First-principles data

* NbSnTe4, sheet: DFT-r2SCAN average nearest-neighbor distance ⟨d$_{NN}$⟩ 2.840 Å, thickness excluding van der Waals radii 3.705 Å, cell parameter a 3.779 Å, lattice parameter b 7.169 Å, average distance from the Sn site to its 6 nearest neighbors 3.082 Å
* YSc2InN4 (Cm): PET-OMat-S (machine-learned potential) lowest optical-branch frequency at the BZ center (negative for an imaginary mode) 118.2 1/cm